- TiPdSi2 (Pmn21): MACE-MPA-0 (machine-learned potential) formation energy -0.47 eV/atom
- Al2Ga6TeSe7 (P3m1): r2SCAN+D3(BJ) formation energy -0.67 eV/atom
- HfZr2Ti3N6 (Cm): DFT-r2SCAN formation energy -1.94 eV/atom
- CdSc2S4 (P1): DFT (LDA) formation energy -1.38 eV/atom
- CsBr (caesium bromide) (P63/mmc): PET-MAD-S 1.6 (machine-learned potential) formation energy -2.08 eV/atom [measured: CsBr (Pm-3m): formation enthalpy -394.6 kJ/mol (298 K)]
- TaNbC (P3m1), P3m1 order with 17% unlike pairs: MS2 (remark: doubtful: it includes the strain energy of another functional's geometry) formation energy -0.57 eV/atom
- TiMnPb2Si2 (C2/m): DFT-PBE (remark: doubtful: it includes the strain energy of another functional's geometry) formation energy 0.25 eV/atom
- TiZrBa2O6 (Amm2): DFT-PBE formation energy -3.18 eV/atom